WC predicts that the (11-20) surface plane of rhombohedral InAlO3 (R3m) (4.9 Å thick film) has an electron affinity χ of 4.95 eV.
GFN1-xTB (tight binding) gives a neutral O interstitial in SnGe3Si8 (P1) (24-atom cell) a theoretical HOMO-LUMO energy gap ΔEHL of 0.144 eV.
DFT-PBEsol gives the (110) surface of L10 FeNi (P4/mmm) (8.7 Å film) a mean nearest-neighbour (NN) spacing of 2.439 Å, a height difference between the highest and lowest nuclei in the film of 6.965 Å and a min. internuclear distance of 2.422 Å.
AM05 gives half-Heusler NiMnSb (remark: doubtful: the average over energy may be far from the value at the Fermi level itself, and can even change the other way) a spin polarization near the Fermi level of 63.72 %.
Measurements on SnO2 (P42/mnm) find an electron affinity of 4.8 eV. PBE0@PBE gives the (001) surface plane of rutile SnO2 (8.0 Å thick film) an electron affinity χ of 5.37 eV.
DFT (LDA) predicts that V(Sr) (q = 0) (11-fold site) in orthorhombic LiSr2Ge3 (Pnnm) (48 atoms per supercell, pure elements as reference) (remark: doubtful: it includes the strain energy of another functional's geometry) has a formation enthalpy of 3.17 eV.
DFT-PBE predicts that Sn(Si) in fluorite-type CoSi2 (on 1 of 16 sublattice sites) has a density of states within about 0.4 eV of the Fermi energy of 0.350 states/eV per atom.
PW91 predicts that the (110) surface of HfTiC2 (P4/mmm) (8.9 Å film) has a density of states within about 0.2 eV of the Fermi energy of 0.173 states/eV per atom.
DFT (LDA) gives the (010) surface plane of orthorhombic TiGeSi (Fdd2) (8.5 Å thick film) a density of states within about 0.2 eV of the Fermi energy of 0.848 states/eV per atom.
DFT-r2SCAN predicts that vanadium incorporated on the Hf sublattice in tetragonal HfZr4O10 (I4/m) (on 1 of 4 sublattice sites) has a total spin moment per cell of 1 μB and a maximum local spin moment of 0.948 μB.
PET-OMat-S (machine-learned potential) gives Ag(Zn) (site 1 of 4) in trigonal MgBeZn4Se6 (P3m1) (on 1 of 12 sublattice sites) a substitutional energy of 1.67 eV.
MACE-MPA-0+D3(BJ) (machine-learned potential) gives a neutral O vacancy (2-fold site) in Y2Hf2O7 (C2/m) (33-atom cell, from the pure elements) a formation enthalpy of 6.12 eV.
PBE+D3(BJ) gives monoclinic Bi2TeSSe (Pm) a mean separation ⟨d⟩ between tellurium and its 3 closest neighbors of 3.088 Å and a mean separation ⟨d⟩ between sulfur and its 3 closest neighbors of 2.883 Å.
DFT-PBE gives tetragonal NaW7 (P-4m2) a density of states within about 0.4 eV of the Fermi energy of 0.674 states/eV per atom and a mixing energy relative to Na and W in the Pm-3n structure of 553.8 meV/atom.
As measured, Te (P3121) has an ionisation energy of 4.9 eV (photoemission threshold). DFT-PBE gives the (0001) surface plane of trigonal Te (P3121) (6.0 Å thick film) an IP of 5.64 eV.
revPBE gives C(Si) (q = 0) (site 1 of 2) in trigonal NbSi2C3 (P3m1) (24 atoms per supercell, pure elements as reference) (remark: doubtful: it includes the strain energy of another functional's geometry) a formation enthalpy of 3.15 eV.